DFT results

monoclinic hafnium oxide [P21/c], oxygen divacancy (V_O–V_O), charge -3, spin 1/2, on the O site with 4 Hf at a mean 2.20 Å and the O site with 4 Hf at a mean 2.20 Å, about Ci symmetry, nucleus: Hf with 5 O at 2.09 to 2.38 Å, 3.17 Å from the atom with the most spin, mean of 2 alike; DD-PBE0 on HSE06 geometries (remark: hardly checked against measurements for such a metal; the orbital term is left out, and may be large; the isotropic part lacks core polarization); isotropic ¹⁷⁷Hf hyperfine coupling a: 51.3 MHz; axial ¹⁷⁷Hf hyperfine coupling b (A∥ = a + 2b): -4.33 MHz